Simulation summary

r2SCAN gives Hf₂Cd [I4/mmm, no. 139] an atomic volume of 21.5 Å^3/atom.